First-principles data

NaGe30MoTe8Se24(11-20) (R3m); r2SCAN+rVV10; surface formation energy: 0.4 J/m2
Ac3FeAl2O9(001) (C2/m); r2SCAN+U; surface formation energy: 1.6 J/m2
Co5Ge(001) (C2/m); r2SCAN; E_vac − EF: 4.7 eV
Ta7N9(10-12) (P321); r2SCAN; surface formation energy: 2.2 J/m2
WZ aluminum arsenide; HSE06+D3; net magnetic moment μ: 0.0 μB per atom
La16TbIr15O48(01-2) (P1); r2SCAN (remark: may be polar); surface formation energy: 1.5 J/m2
Ni2Cd3Si (Fd-3m); r2SCAN; bulk elastic modulus: 124 GPa
BaYAgSe3 (Cmcm); HSE06; calculated bandgap: 2.1 eV